Pb2SiGe3 (space group P3m1) / PET-OMat-S (machine-learned potential) / shear modulus (Hill average) 23.07 GPa / Young's modulus (Hill average) 58.72 GPa / elastic constant C11 74.23 GPa / elastic constant C12 32.14 GPa / elastic constant C13 21.54 GPa / elastic constant C33 88.59 GPa
SnGe2SiO8 (space group C2/m) / MACE-MPA-0 (machine-learned potential) / shear modulus (Hill average) 129.8 GPa / Young's modulus (Hill average) 323.4 GPa
FeMn2PtNi4 (space group P4mm) / MACE-MPA-0 (machine-learned potential) / shear modulus (Hill average) 86.10 GPa / Young's modulus (Hill average) 216.9 GPa / elastic constant C11 206.7 GPa / elastic constant C12 109.1 GPa / elastic constant C13 121.3 GPa / elastic constant C33 246.8 GPa
Ba2ScVN4 (space group P4mm) / PET-OMAD-S (machine-learned potential) / shear modulus (Hill average) 40.89 GPa / Young's modulus (Hill average) 108.3 GPa / elastic constant C11 162.4 GPa / elastic constant C12 131.8 GPa / elastic constant C13 63.20 GPa / elastic constant C33 122.7 GPa
Hf4CoIr3Sb4 (space group P-43m) / MACE-MPA-0 (machine-learned potential) / shear modulus (Hill average) 70.00 GPa / Young's modulus (Hill average) 183.6 GPa / elastic constant C11 265.5 GPa / elastic constant C12 110.3 GPa / elastic constant C44 65.36 GPa / Poisson's ratio (Hill average) 0.311
Pd4SiGe3 (space group Pm) / PET-OMat-S (machine-learned potential) / shear modulus (Hill average) 44.32 GPa / Young's modulus (Hill average) 119.1 GPa
IrNiSi (space group P6_3/mmc) / PET-OMat-S (machine-learned potential) / shear modulus (Hill average) 85.28 GPa / Young's modulus (Hill average) 229.5 GPa / elastic constant C11 364.2 GPa / elastic constant C12 244.8 GPa / elastic constant C13 157.1 GPa / elastic constant C33 388.2 GPa
ZrOSe (space group P4/nmm) / SevenNet-0 (machine-learned potential) / shear modulus (Hill average) 51.17 GPa / Young's modulus (Hill average) 137.6 GPa / elastic constant C11 240.3 GPa / elastic constant C12 149.6 GPa / elastic constant C13 117.7 GPa / elastic constant C33 148.2 GPa